Simulation summary

Calculations on Sr2Pd2Al in C2/c with r²SCAN yield a width of hyperbolic range of 0.00 eV and a mean interband ε2 from 800 to 2500 nm of 40.

With r²SCAN, we obtain for monoclinic Y₆CSe₅ in C2/m a width of hyperbolic range of 0.00 eV and a mean interband ε2 from 800 to 2500 nm of 11.

With r²SCAN, we obtain for YbCuAl in P-62m a width of hyperbolic range of 0.00 eV and a mean interband ε2 from 800 to 2500 nm of 46.

Calculations on orthorhombic AgPd₃ in Cmmm with r²SCAN yield a width of hyperbolic range of 0.00 eV and a mean interband ε2 from 800 to 2500 nm of 33.

With r²SCAN, we obtain for Ni2SbTe in Pbcm a width of hyperbolic range of 0.00 eV and a mean interband ε2 from 800 to 2500 nm of 52.

With r²SCAN, we obtain for RuCuZn4 in Cmmm a width of hyperbolic range of 0.00 eV and a mean interband ε2 from 800 to 2500 nm of 20.

Calculations on monoclinic TaZrCa₂N₄ in P2/m with r²SCAN yield a width of hyperbolic range of 0.00 eV and a mean interband ε2 from 800 to 2500 nm of 1.3.

Calculations on orthorhombic Pt₄Ca₃Si₄ in Immm with r²SCAN yield a width of hyperbolic range of 0.00 eV and a mean interband ε2 from 800 to 2500 nm of 39.

With r²SCAN, we obtain for orthorhombic Zn₂Cu₈Mg in Immm a width of hyperbolic range of 0.00 eV and a mean interband ε2 from 800 to 2500 nm of 40.

Calculations on rhombohedral TaHgS₂ in R-3m with r2SCAN+rVV10 yield a width of hyperbolic range of 0.03 eV and a mean interband ε2 from 800 to 2500 nm of 8.1.

With r²SCAN, we obtain for SrAgAl in Pnma a width of hyperbolic range of 0.00 eV and a mean interband ε2 from 800 to 2500 nm of 38.

Calculations on tetragonal Zn₃AuLa₄ in P4/mmm with r²SCAN yield a width of hyperbolic range of 0.00 eV and a mean interband ε2 from 800 to 2500 nm of 35.

With r²SCAN, we obtain for Y3Ag3Zn8 in Immm a width of hyperbolic range of 0.00 eV and a mean interband ε2 from 800 to 2500 nm of 51.

With r²SCAN, we obtain for monoclinic Nb₃TaMg₂N₆ in C2/m a width of hyperbolic range of 0.00 eV and a mean interband ε2 from 800 to 2500 nm of 42.

Calculations on orthorhombic Al₅Pd₃Ba in Cmcm with r²SCAN yield a width of hyperbolic range of 0.00 eV and a mean interband ε2 from 800 to 2500 nm of 40.

With r²SCAN, we obtain for orthorhombic Zn₂Cu₉La₃ in Immm a width of hyperbolic range of 0.00 eV and a mean interband ε2 from 800 to 2500 nm of 47.

Calculations on tetragonal AgSc₂La in P4mm with r²SCAN yield a width of hyperbolic range of 0.00 eV and a mean interband ε2 from 800 to 2500 nm of 45.

With r²SCAN, we obtain for monoclinic Nb₅Ti in C2/m a width of hyperbolic range of 0.00 eV and a mean interband ε2 from 800 to 2500 nm of 55.

Calculations on orthorhombic AlGaCa₂ in Cmcm with r²SCAN yield a width of hyperbolic range of 0.00 eV and a mean interband ε2 from 800 to 2500 nm of 25.

Calculations on monoclinic Hf₄NS₅ in C2/m with r²SCAN yield a width of hyperbolic range of 0.78 eV and a mean interband ε2 from 800 to 2500 nm of 3.0.

With r²SCAN, we obtain for tetragonal SnZn₃Au₄Sr₂ in P-4m2 a width of hyperbolic range of 0.00 eV and a mean interband ε2 from 800 to 2500 nm of 47.

With r²SCAN, we obtain for orthorhombic RuYLa₂ in Pnma a width of hyperbolic range of 0.00 eV and a mean interband ε2 from 800 to 2500 nm of 50.

Calculations on Mg4Pd3Ag in R-3m with r²SCAN yield a width of hyperbolic range of 0.00 eV and a mean interband ε2 from 800 to 2500 nm of 7.6.

With r²SCAN, we obtain for orthorhombic SnPtLa₂ in Amm2 a width of hyperbolic range of 0.07 eV and a mean interband ε2 from 800 to 2500 nm of 28.

With r²SCAN, we obtain for rhombohedral SnAu₃Mg₄ in R-3m a width of hyperbolic range of 0.00 eV and a mean interband ε2 from 800 to 2500 nm of 53.

With r²SCAN, we obtain for hexagonal Al₂Ag₃Ca in P6/mmm a width of hyperbolic range of 0.00 eV and a mean interband ε2 from 800 to 2500 nm of 34.

Calculations on hexagonal Ru (ruthenium) in P6₃/mmc with r²SCAN yield a width of hyperbolic range of 0.00 eV and a mean interband ε2 from 800 to 2500 nm of 68.

Calculations on Ba4SrZn5 in P4/mmm with r²SCAN yield a width of hyperbolic range of 0.00 eV and a mean interband ε2 from 800 to 2500 nm of 24.

With r²SCAN, we obtain for orthorhombic Au₂RhNb₂ in Immm a width of hyperbolic range of 0.00 eV and a mean interband ε2 from 800 to 2500 nm of 44.

With r²SCAN, we obtain for Ca2ZrPt3Si4 in P-4m2 a width of hyperbolic range of 0.00 eV and a mean interband ε2 from 800 to 2500 nm of 31.

With r²SCAN, we obtain for orthorhombic Al₈Ga₃La₃ in Immm a width of hyperbolic range of 0.00 eV and a mean interband ε2 from 800 to 2500 nm of 56.

With r²SCAN, we obtain for tetragonal Zn₅Ag₄Rh in P4/mmm a width of hyperbolic range of 0.00 eV and a mean interband ε2 from 800 to 2500 nm of 34.